compound, space group, case, functional, remark, result
Sc6S5, C2/m, "neutral Sc vacancy (site 2 of 2), 33-atom cell", PBEsol, -, density of electronic states g(E) within roughly 0.4 eV on either side of the Fermi level 0.456 states/eV per atom
ScIn2N3, P3m1, "(11-20) surface, 5.2 Å film", r2SCAN, -, EA 3.74 eV
MnRu2As, P4/mmm, "neutral As-on-Mn antisite, 32-atom cell, from the pure elements", r2SCAN+rVV10, -, formation energy 0.94 eV
Ir2CoZn(11-20) surface, R3m, 8.1 Å thick film, HSE06, -, magnetic moment per atom 0.67 μ_B/atom
ScAlN2, P4/nmm, -, r2SCAN, -, mean atomic volume 10.0 Å3/atom
La3RhPt2Sn3(10-10) surface, P-62m, 6.6 Å thick film, r2SCAN+SOC, -, electron work function 2.73 eV
MnGa2S2Se2, P1, "Hg on the Ga site (site 2 of 2), 1-in-10 replacement", PBEsol, -, total spin moment m_s of the cell 24 μ_B; max. atomic spin moment m_s 4.094 μ_B
In2Po5, C2/m, -, PET-MAD-S 1.6+D3(BJ) (machine-learned potential), without LO-TO splitting, highest Γ-point phonon frequency 170 cm^-1
monoclinic BaIrO3, C2/m, -, PBEsol, -, density of electronic states g(E) within roughly 0.4 eV on either side of the Fermi level 0.486 states/eV per atom; electron spin polarization in an energy window around E_F -9.60 %; max. atomic spin moment m_s 0.444 μ_B
Co3CuNi, Cm, -, HSE12s, -, calculated band-gap energy 0.00 eV
WMo8Pt3, P2/m, -, r2SCAN+D3(BJ), -, density of electronic states g(E) within roughly 0.4 eV on either side of the Fermi level 0.798 states/eV per atom
Rh3Ni(111) surface, Pm-3m, 8.6 Å thick film, r2SCAN, doubtful, magnetic moment per atom 0.71 μ_B/atom
Ti3In, Pm-3n, "Mg substituting for In, 1 in 8", HSE06, -, substitution energy 1.71 eV
La2Pd2Pb, P4/mbm, "Ni on the Pd site, 1-in-12 replacement", HSE06, -, substitution energy 1.29 eV
Zr8C3N4O, R-3m, -, HSE06, -, density of electronic states g(E) within roughly 0.4 eV on either side of the Fermi level 0.222 states/eV per atom
Mn2Fe2PdNi5, Pmmm, -, SevenNet-l3i5 (machine-learned potential), -, Debye characteristic temperature from elastic data 342.2 K